DFT results

[r2SCAN] rock salt lanthanum antimonide, neutral interstitial hydrogen atom, calculated in a cell of 32 atoms: density of states within about 0.4 eV of the Fermi energy = 0.269 states/eV per atom
[TASK] Ba₄SeSTe₂ in Pmm2: harmonic average of the effective mass of holes over crystal directions = 0.610 mₑ
[MS-B86bl] ZnTi₂N in Cmcm, (001) slab, film 6.2 angstroms in thickness (remark: doubtful: it includes the strain energy of another functional's geometry): surface energy γ = 1.70 J/m^2
[PBEsol] ZnPd₄Mn₃ in I4/mmm: density of states within about 0.4 eV of the Fermi energy = 0.381 states/eV per atom, maximum site-projected spin moment = 3.902 μ_B
[r2SCAN] Ag₄AuPd in C2/m, neutral missing silver atom (next to 7 Ag, 2 Au and 3 Pd), calculated in a cell of 36 atoms: average displacement of first-nearest-neighbor atoms away from the defect site = -0.038 Å, maximum change in position of a host atom = 0.118 Å
[HISS] Ir₂LaGeSi in I4mm, (100) slab, film 4.1 angstroms in thickness (remark: doubtful: it includes the strain energy of another functional's geometry): surface energy γ = 1.92 J/m^2
[vdW-DF3-opt1] Sn₂Zn in Fm3̄m (remark: doubtful): density of states within about 0.4 eV of the Fermi energy = 0.334 states/eV per atom
[BLYP] MoWV₂Si₈ in P2/m, titanium replacing vanadium (site 2 of 2), substitution level 1/4: density of states within about 0.4 eV of the Fermi energy = 0.327 states/eV per atom
[PBEsol+SOC] TiRb₂F₅ in Immm, (010) slab, film 6.3 angstroms in thickness: E_vac − EF = 2.48 eV
[vdW-DF3-opt1] Al₉Y₂Ca in R3̄m, strontium replacing yttrium, substitution level 1/8 (remark: doubtful: it includes the strain energy of another functional's geometry): ΔE_sub = 0.91 eV
[HSE06] Au₄Fe, thin film exposing the (101) face, roughly 8 Å in thickness, a {551} face of the cubic parent, outermost gold substituted with mercury: E_vac − EF = 4.51 eV
[r²SCAN+SOC] AlTa₃ in Cmcm, (001) slab, film 7.0 angstroms in thickness: E_vac − EF = 4.77 eV
[HSE06] Ca₅H₅BrCl₉ in P1, two solute atoms far from each other: computed largest energy gap near the Fermi level = 7.052 eV, computed HOMO-LUMO gap = 7.052 eV
[r2SCAN] AuCsTe₂Se in C2/c, (001) slab, film 11.4 angstroms in thickness: ionization potential (IP) = 4.90 eV
[r²SCAN+D3(BJ)-ATM] MgHfPt14 in P4/mmm, neutral Hf-on-Pt antisite (site 1 of 5), 32-atom cell, from the pure elements (remark: doubtful: it includes the strain energy of another functional's geometry): defect formation enthalpy ΔHf = -4.20 eV
[r2SCAN] Zn₂AgZr₃ in P4/mmm, niobium replacing zirconium (13-fold site), substitution level 1/12: density of states within about 0.4 eV of the Fermi energy = 0.838 states/eV per atom
[r²SCAN+rVV10] half-Heusler lithium magnesium nitride, (110) slab, film 8.8 angstroms in thickness: E_vac − E_CBM = 2.62 eV
[r²SCAN+SOC] AlCdCuS₃ in Cm, neutral missing sulfur atom (next to 1 Al, 2 Cd and 1 Cu), pure-element reservoirs, 36-atom supercell (remark: doubtful: it includes the strain energy of another functional's geometry): defect formation enthalpy ΔHf = 2.92 eV
[HSE06] Mg3ZnGe2O8 in R-3m (remark: doubtful): harmonic average of the effective mass of holes over crystal directions = 1.379 mₑ
[r2SCAN] CuNiCoSi in F4̄3m, neutral nickel antisite on the cobalt site, calculated in a cell of 32 atoms: average displacement of first-nearest-neighbor atoms away from the defect site = 0.005 Å, maximum change in position of a host atom = 0.017 Å
[HSE06] Mn₄V₅Ti in P4/mmm, (101) slab, film 11.2 angstroms in thickness (remark: doubtful: it includes the strain energy of another functional's geometry): surface energy γ = 3.49 J/m^2
[RS-DDH] Al₂PSb in I4̄2d, tin replacing antimony, substitution level 1/16: computed largest energy gap near the Fermi level = 0.977 eV, total spin magnetic moment of the cell = 1 μ_B, maximum site-projected spin moment = 0.152 μ_B
[HISS+SOC] BiSr₂RbO₅ in Immm, (100) slab, film 8.5 angstroms in thickness: computed Eg (direct) = 3.547 eV
[optPBE-vdW] Ga₄Au₃PdY₂ in P4̄m2: density of states within about 0.4 eV of the Fermi energy = 0.483 states/eV per atom